{"formula": "Mo5CoPd3Pt", "sg": "Pmm2", "xc": "MACE-MPA-0 (machine-learned potential)", "shear modulus (VRH average) [GPa]": 106.3, "aggregate Young's modulus Y (VRH) [GPa]": 277.8, "polycrystalline Poisson's ratio ν (Hill average)": 0.306, "speed of sound (longitudinal, polycrystalline) [km s⁻¹]": 5.694, "polycrystalline transverse sound velocity [km s⁻¹]": 3.008, "Debye temperature ΘD from the average sound velocity [K]": 407.0}
{"formula": "In2Sc3AlN6", "sg": "Pm", "xc": "MACE-MPA-0+D3(BJ) (machine-learned potential)", "shear modulus (VRH average) [GPa]": 121.3, "aggregate Young's modulus Y (VRH) [GPa]": 304.5, "polycrystalline Poisson's ratio ν (Hill average)": 0.255, "speed of sound (longitudinal, polycrystalline) [km s⁻¹]": 7.930, "polycrystalline transverse sound velocity [km s⁻¹]": 4.545, "Debye temperature ΘD from the average sound velocity [K]": 671.7}
{"formula": "CHP5O3", "sg": "Cc", "xc": "SevenNet-0+D3(BJ) (machine-learned potential)", "remark": "doubtful: it relaxed to a cell whose proportions differ from the given one's by over 8%", "shear modulus (VRH average) [GPa]": 16.86, "aggregate Young's modulus Y (VRH) [GPa]": 43.25, "polycrystalline Poisson's ratio ν (Hill average)": 0.283}
{"formula": "La2YCu3O6", "sg": "C2/m", "xc": "MACE-MPA-0 (machine-learned potential)", "shear modulus (VRH average) [GPa]": 33.55, "aggregate Young's modulus Y (VRH) [GPa]": 90.90, "polycrystalline Poisson's ratio ν (Hill average)": 0.355, "speed of sound (longitudinal, polycrystalline) [km s⁻¹]": 5.373, "polycrystalline transverse sound velocity [km s⁻¹]": 2.549, "Debye temperature ΘD from the average sound velocity [K]": 328.8}
{"formula": "PdCu2Cd2", "sg": "R-3m", "xc": "PET-OMat-S (machine-learned potential)", "shear modulus (VRH average) [GPa]": 13.44, "aggregate Young's modulus Y (VRH) [GPa]": 38.59, "C11 [GPa]": 154.9, "C12 [GPa]": 86.19, "C13 [GPa]": 76.17, "C33 [GPa]": 124.9}
{"formula": "CsRbMgI4", "sg": "Cmcm", "xc": "PET-MAD-S 1.6 (machine-learned potential)", "shear modulus (VRH average) [GPa]": 6.59, "aggregate Young's modulus Y (VRH) [GPa]": 16.79, "largest normal-mode wavenumber at the simulation cell's Brillouin-zone center [1/cm]": 211.8, "total energy with respect to the I4mm-ordered phase [meV/atom]": 0.468, "polycrystalline Poisson's ratio ν (Hill average)": 0.274, "speed of sound (longitudinal, polycrystalline) [km s⁻¹]": 2.324}
{"formula": "Ba2ZnSeO6", "sg": "Fm-3m", "xc": "DFT (LDA)", "shear modulus (VRH average) [GPa]": 80.24, "aggregate Young's modulus Y (VRH) [GPa]": 202.1, "C11 [GPa]": 213.4, "C12 [GPa]": 103.5, "C44 [GPa]": 103.4, "polycrystalline Poisson's ratio ν (Hill average)": 0.260}
{"formula": "Li2YScSe4", "sg": "P2/m", "xc": "DFT-r2SCAN", "shear modulus (VRH average) [GPa]": 30.43, "aggregate Young's modulus Y (VRH) [GPa]": 75.19, "polycrystalline Poisson's ratio ν (Hill average)": 0.235, "speed of sound (longitudinal, polycrystalline) [km s⁻¹]": 4.479, "polycrystalline transverse sound velocity [km s⁻¹]": 2.635}
{"formula": "RhTeBr", "sg": "C2/m", "xc": "PET-OMat-S+D3(BJ) (machine-learned potential)", "shear modulus (VRH average) [GPa]": 21.03, "aggregate Young's modulus Y (VRH) [GPa]": 53.79, "polycrystalline Poisson's ratio ν (Hill average)": 0.279}
{"formula": "SrY2H8", "sg": "P4/mmm", "xc": "vdW-DF-C09", "shear modulus (VRH average) [GPa]": 27.64, "aggregate Young's modulus Y (VRH) [GPa]": 68.15, "C11 [GPa]": 83.46, "C12 [GPa]": 30.19, "C13 [GPa]": 20.52, "C33 [GPa]": 74.76}
{"formula": "MnRuBi3", "sg": "Cmmm", "xc": "MACE-MPA-0 (machine-learned potential)", "shear modulus (VRH average) [GPa]": 15.22, "aggregate Young's modulus Y (VRH) [GPa]": 40.99, "polycrystalline Poisson's ratio ν (Hill average)": 0.346, "speed of sound (longitudinal, polycrystalline) [km s⁻¹]": 2.507, "polycrystalline transverse sound velocity [km s⁻¹]": 1.216, "Debye temperature ΘD from the average sound velocity [K]": 138.6}
{"formula": "Sc2Ir2Zn", "sg": "Immm", "xc": "PET-OMat-S (machine-learned potential)", "shear modulus (VRH average) [GPa]": 41.08, "aggregate Young's modulus Y (VRH) [GPa]": 112.1, "polycrystalline Poisson's ratio ν (Hill average)": 0.364, "speed of sound (longitudinal, polycrystalline) [km s⁻¹]": 4.378, "polycrystalline transverse sound velocity [km s⁻¹]": 2.022, "Debye temperature ΘD from the average sound velocity [K]": 259.5}